Computed values

At the r2SCAN level, Nb3Ru (Immm) shows an E_f of -0.23 eV atom⁻¹.
According to AM05, BaSrAl4 (F-43m) has an E_f of -0.22 eV atom⁻¹.
According to LDA, SrRu2Ga3 (P6/mmm) has an E_f of -0.31 eV atom⁻¹.
According to LDA, CsLiCdO2 (C2/m) (remark: doubtful: it includes the strain energy of another functional's geometry) has an E_f of -1.56 eV atom⁻¹.
At the r2SCAN level, ordered Sn0.5Ge0.5N (I-42d) shows an E_f of 0.34 eV atom⁻¹.
According to PBEsol+D3(BJ), ordered Mg0.5Hg0.5S (R-3m) has an E_f of -0.81 eV atom⁻¹.
According to PBEsol, Cu6TaVSe8 (P-4m2) has an E_f of -0.47 eV atom⁻¹.
According to AM05, NaICl (P1) (remark: doubtful: it includes the strain energy of another functional's geometry) has an E_f of -1.05 eV atom⁻¹.
At the r²SCAN+rVV10 level, SrCaTi2F10 (C2) shows an E_f of -3.93 eV atom⁻¹.
At the PBEsol level, Ba4Tl3InSb4 (Cm) shows an E_f of -0.68 eV atom⁻¹.
At the LDA level, Cd2BeZnS3Se (Pm) (remark: doubtful: it includes the strain energy of another functional's geometry) shows an E_f of -0.73 eV atom⁻¹.
According to PET-MAD-S 1.6 (machine-learned potential), Ta2VN3 (P6_3/mmc) has an E_f of -1.13 eV atom⁻¹.
At the PBEsol level, Mg2PtAl (P63/mmc) shows an E_f of -0.69 eV atom⁻¹.
According to r2SCAN, K2MgCdBi2 (P-4m2) has an E_f of -0.53 eV atom⁻¹.
At the PET-OMat-S (machine-learned potential) level, Co3PdSi4 (R3) shows an E_f of -0.50 eV atom⁻¹.
At the r²SCAN+SOC level, YScGe2 (Amm2) shows an E_f of -0.93 eV atom⁻¹.
According to TM, HfTiInAl (P4mm) has an E_f of -0.33 eV atom⁻¹.
At the optB88-vdW level, MgPt2In (I4/mmm) shows an E_f of -0.69 eV atom⁻¹.
At the r2SCAN level, Ba2MgO3 (P-3m1) shows an E_f of -2.57 eV atom⁻¹.
According to r²SCAN+SOC, Ba3SrSi2S8 (C2) has an E_f of -1.85 eV atom⁻¹.
According to HSE06, ordered In2.5Al0.5N2As (P3m1) has an E_f of 0.08 eV atom⁻¹.
According to r2SCAN, NaTlAu2Te2 (P-3m1) has an E_f of -0.43 eV atom⁻¹.
According to WC, CaLiSn (I4/mmm) has an E_f of -0.52 eV atom⁻¹.
At the PBEsol level, NbZr4Zn3 (P4/mmm) shows an E_f of -0.20 eV atom⁻¹.